{"compound": "PdPtAs4", "space_group": "#5", "system": "2/2 superlattice", "method": "DFT-PBEsol", "hole effective mass (harmonic mean over directions) [m_e]": 0.746, "isotropic shear modulus μ (Hill approximation) [GPa]": 47.81, "modulus of elasticity (Hill average) [GPa]": 123.1, "Poisson's ratio (Hill)": 0.287, "v_L (polycrystal) [km s⁻¹]": 4.330, "polycrystalline shear wave velocity [km s⁻¹]": 2.365}
{"compound": "CdZnSeS", "space_group": "Pmm2", "system": "1 + 1 superlattice", "method": "revPBE", "hole effective mass (harmonic mean over directions) [m_e]": 0.261}